Computed values

PBEsol predicts that the (1 1 1) surface of cubic Ni<sub>2</sub>Si in Fm-3m (9.1 Å slab) has an electronic DOS in a window of about ±0.2 eV centered on the Fermi energy of 0.520 states/eV per atom.
vdW-DF-cx predicts that the (1 0 0) surface of orthorhombic IrZrP in Pnma (16.2 Å slab) has an electronic DOS in a window of about ±0.2 eV centered on the Fermi energy of 0.327 states/eV per atom.
LDA predicts that the (1 0 0) surface of tetragonal AuCo<sub>2</sub>Zr<sub>2</sub> in P4/mbm (6.9 Å slab) has an electronic DOS in a window of about ±0.2 eV centered on the Fermi energy of 0.927 states/eV per atom.
r²SCAN+rVV10 gives the (1 1 0) surface of tetragonal Al<sub>2</sub>InNi<sub>3</sub> in P4/mmm (4.1 Å slab) an electronic DOS in a window of about ±0.2 eV centered on the Fermi energy of 0.749 states/eV per atom.
LDA predicts that the (010) surface of PdCu5Zn6 in Cmmm (17.2 Å film) has an electronic DOS in a window of about ±0.2 eV centered on the Fermi energy of 0.319 states/eV per atom.
r²SCAN+D3(BJ) gives a 2D slab of monoclinic VTi<sub>2</sub>HfSe<sub>8</sub> in P2/m (2-layer) (remark: doubtful) an electronic DOS in a window of about ±0.2 eV centered on the Fermi energy of 0.298 states/eV per atom.
r2SCAN predicts that rhombohedral Cu<sub>7</sub>Ag<sub>2</sub> in R-3 has an electronic DOS in a window of about ±0.2 eV centered on the Fermi energy of 0.285 states/eV per atom.
LDA predicts that the (1 0 0) surface of monoclinic InAg<sub>2</sub>Sr<sub>2</sub> in C2/c (10.3 Å slab) has an electronic DOS in a window of about ±0.2 eV centered on the Fermi energy of 0.635 states/eV per atom.
r2SCAN predicts that the (1 0 0) surface of tetragonal CuHfSc in P4/nmm (4.7 Å slab) has an electronic DOS in a window of about ±0.2 eV centered on the Fermi energy of 1.297 states/eV per atom.
PBEsol predicts that a thin (101)-oriented layer of EuRu₂As₂ (ca. 8 Å thick, outermost arsenic exchanged for antimony) has an electronic DOS in a window of about ±0.2 eV centered on the Fermi energy of 1.505 states/eV per atom, a spin polarisation near the Fermi level of 45.00 % and a maximum local spin moment of 6.757 Bohr magnetons.
r2SCAN gives the (1 0 0) surface of tetragonal NiLaSrO<sub>4</sub> in I4mm (5.7 Å slab) an electronic DOS in a window of about ±0.2 eV centered on the Fermi energy of 0.202 states/eV per atom, a spin polarisation near the Fermi level of -4.28 % and a maximum local spin moment of 1.343 Bohr magnetons.
BEEF-vdW gives the (1 0 0) surface of tetragonal PtZnCaGe<sub>2</sub> in I-4m2 (6.2 Å slab) (remark: doubtful) an electronic DOS in a window of about ±0.2 eV centered on the Fermi energy of 0.417 states/eV per atom.
r2SCAN predicts that the (11-20) surface of rhombohedral AgAu<sub>2</sub>RhMg<sub>4</sub> in R-3m (11.3 Å slab) has an electronic DOS in a window of about ±0.2 eV centered on the Fermi energy of 0.365 states/eV per atom.
WC gives the (1 0 0) surface of tetragonal In<sub>3</sub>MgSr in I-4m2 (9.3 Å slab) (remark: doubtful) an electronic DOS in a window of about ±0.2 eV centered on the Fermi energy of 0.459 states/eV per atom.
HISS predicts that MgCu2Zn4 in R-3m has an electronic DOS in a window of about ±0.2 eV centered on the Fermi energy of 0.154 states/eV per atom.
r²SCAN+SOC gives the (100) surface of LaIr2B2C in I4/mmm (3.8 Å film) (remark: doubtful) an electronic DOS in a window of about ±0.2 eV centered on the Fermi energy of 0.550 states/eV per atom.
vdW-DF-C09 predicts that the (110) surface of LaPd2Sn2 in C2/m (13.0 Å film) has an electronic DOS in a window of about ±0.2 eV centered on the Fermi energy of 0.523 states/eV per atom.
LDA gives trigonal MoCrCN in P-3m1 an electronic DOS in a window of about ±0.2 eV centered on the Fermi energy of 0.400 states/eV per atom.
HSE06 gives a thin film exposing the (110) face of AgAuHf (around 8 angstroms thick, outermost silver swapped out for mercury) an electronic DOS in a window of about ±0.2 eV centered on the Fermi energy of 0.485 states/eV per atom.
PBEsol predicts that the (110) surface of CrCo2Ge in Fm-3m (8.0 Å film) has an electronic DOS in a window of about ±0.2 eV centered on the Fermi energy of 1.116 states/eV per atom, a spin polarisation near the Fermi level of 60.89 % and a maximum local spin moment of 2.597 Bohr magnetons.
PBEsol predicts that the (100) surface of Ta5Mo in C2/m (9.8 Å film) has an electronic DOS in a window of about ±0.2 eV centered on the Fermi energy of 1.000 states/eV per atom.
r2SCAN predicts that tetragonal TaAs<sub>2</sub> in I4/mmm has an electronic DOS in a window of about ±0.2 eV centered on the Fermi energy of 0.427 states/eV per atom and an avg. Fermi velocity v<sub>F</sub> of 9.284 10⁵ m/s.
LDA predicts that the (1 0 0) surface of tetragonal Cr<sub>2</sub>As in P4/nmm (7.0 Å slab) has an electronic DOS in a window of about ±0.2 eV centered on the Fermi energy of 1.100 states/eV per atom, a spin polarisation near the Fermi level of 6.90 % and a maximum local spin moment of 2.935 Bohr magnetons.
PBEsol predicts that Y5Ru4Ni in P4/mmm has an electronic DOS in a window of about ±0.2 eV centered on the Fermi energy of 0.567 states/eV per atom.
MS-B86bl gives the (1 1 0) surface of cubic SnAgMg in F-43m (9.1 Å slab) an electronic DOS in a window of about ±0.2 eV centered on the Fermi energy of 0.574 states/eV per atom.
r2SCAN gives the (1 0 0) surface of monoclinic CoZrHfAs in P2<sub>1</sub>/m (9.9 Å slab) an electronic DOS in a window of about ±0.2 eV centered on the Fermi energy of 0.666 states/eV per atom.
MS1 gives the (11-20) surface of trigonal Ga<sub>2</sub>Pd<sub>2</sub>ScY in P-3m1 (8.8 Å slab) an electronic DOS in a window of about ±0.2 eV centered on the Fermi energy of 0.795 states/eV per atom.
PBEsol predicts that Rh2PdZn3 in P4/mmm has an electronic DOS in a window of about ±0.2 eV centered on the Fermi energy of 0.419 states/eV per atom, a shear modulus (VRH average) of 77.61 GPa, a modulus of elasticity (Hill average) of 204.8 GPa, an elastic tensor component C<sub>11</sub> of 250.2 GPa, an elastic tensor component C<sub>12</sub> of 160.0 GPa and an elastic tensor component C<sub>13</sub> of 156.1 GPa.
PBEsol gives the (11-20) surface of ZnNbF6 in P312 (10.0 Å film) an electronic DOS in a window of about ±0.2 eV centered on the Fermi energy of 1.205 states/eV per atom.
HISS gives the (010) surface of Mg2La3Pt2AuIn in Amm2 (13.2 Å film) an electronic DOS in a window of about ±0.2 eV centered on the Fermi energy of 0.616 states/eV per atom.
r2SCAN predicts that the (1 1 0) surface of cubic AlWNbTi in F-43m (11.2 Å slab) has an electronic DOS in a window of about ±0.2 eV centered on the Fermi energy of 0.606 states/eV per atom.
r²SCAN+rVV10 predicts that rhombohedral NiPtF<sub>2</sub> in R-3m has an electronic DOS in a window of about ±0.2 eV centered on the Fermi energy of 0.391 states/eV per atom, an avg. Fermi velocity v<sub>F</sub> of 4.634 10⁵ m/s, a spin polarisation near the Fermi level of -60.02 % and a maximum local spin moment of 1.705 Bohr magnetons.